We ran r²SCAN on an H atom (neighbours Zn at 1.69 Å (which has 2 O), Zn at 1.71 Å (3 O); nearest O at 2.82 and 3.01 Å) at an O vacancy holding two H (charge 0; as two H on metals; the missing O was bonded to 1 Ga and 2 Zn; nearest metals Zn at 1.7 Å, Ga at 2.2 Å, Zn at 2.6 Å, Zn at 3.3 Å and Ga at 3.7 Å) in amorphous InGaZnO4 of low density (5.53 g/cm³) (remark: such values missed their lab check, which had only other elements; a learned potential made the glass; includes a lasting rearrangement of the glass) and found that its C_Q(²H) is 0.054 MHz and its asymmetry parameter η of the electric field gradient tensor is 0.49.